Calculated properties

r2SCAN gives layered α-LiAlO2 (gap: G0W0, wavelength: 150, thickness: 500) a calculated Kane energy at the minimum direct band gap of 9.58 eV.
r2SCAN+U gives monoclinic Li3Zn3Ti6O16 (P21) (gap: HSE06, wavelength: 589, thickness: 500) a calculated Kane energy at the minimum direct band gap of 0.00 eV.